Simulation summary

1. titanium trialuminide [I4/mmm], I<sub>i</sub> center, I kicks out one Al and occupies its site, HI and H<sub>2</sub> partial pressures of 1 bar each, neglecting compound formation: PBEsol on rescaled r²SCAN geometries (remark: not checked against measurements; the lowest interstitial has a host atom off its site, which may take a high barrier to reach; a lower, broken-up form of the interstitial isn't counted) log10 of the iodine solubility (atoms per host atom) at 100 °C -68.3, log10 of the iodine solubility (atoms per host atom) at 400 °C -40.2, log10 of the iodine solubility (atoms per host atom) at 800 °C -27.1
2. titanium monosilicide [Pnma], I<sub>i</sub> center, I pushes one Si aside and takes its lattice position, I2 atmosphere at 1 bar, barring compound formation: PBEsol on rescaled r²SCAN geometries (remark: not checked against measurements; the lowest interstitial has a host atom off its site, which may take a high barrier to reach; in the undisturbed crystal it would dissolve less, bind to vacancies much more strongly and perhaps move faster; the small cell strains the interstitial, raising its energy) log10 of the iodine solubility (atoms per host atom) at 100 °C -105.1, log10 of the iodine solubility (atoms per host atom) at 400 °C -60.4, log10 of the iodine solubility (atoms per host atom) at 800 °C -39.6
3. HfN [Fm-3m], interstitial I, I takes a site of N and pushes that atom out, under 1 bar each of HI and H2, if no compound forms: r2SCAN (remark: not checked against measurements; the lowest interstitial has a host atom off its site, which may take a high barrier to reach; the small cell strains the interstitial, raising its energy) log10 of the iodine solubility (atoms per host atom) at 100 °C -198.1, log10 of the iodine solubility (atoms per host atom) at 400 °C -112.0, log10 of the iodine solubility (atoms per host atom) at 800 °C -72.0
4. IrSi [Pnma], interstitial I, I takes a site of Si and pushes that atom out, under 1 bar of I2, if no compound forms: r2SCAN (remark: not checked against measurements; the lowest interstitial has a host atom off its site, which may take a high barrier to reach; the small cell strains the interstitial, raising its energy) log10 of the iodine solubility (atoms per host atom) at 100 °C -84.4, log10 of the iodine solubility (atoms per host atom) at 400 °C -48.9, log10 of the iodine solubility (atoms per host atom) at 800 °C -32.4